Computed values

tetragonal Sb1 Se5 Ta1 [I4mm, tetragonal] was studied in MACE-MPA-0 (machine-learned potential), where its softest optical mode frequency at q = 0 (negative if unstable) equals -40.70 cm^-1.
wurtzite CdO [P63mc, hexagonal] ((11-20) biaxial strain, ε = +1%) was studied in PBE, where its softest optical mode frequency at q = 0 (negative if unstable) equals 48.39 cm^-1.
trigonal Ga3 In1 Se4 [P3m1, trigonal] (+2.4% strain along the [11-20] axis, no transverse cell relaxation) was studied in PBE+D3(BJ), where its softest optical mode frequency at q = 0 (negative if unstable) equals 18.68 cm^-1.
Within LDA, orthorhombic Al1 Bi1 Ga1 P1 [Pmm2, orthorhombic] is found to have a softest optical mode frequency at q = 0 (negative if unstable) of 55.92 cm^-1.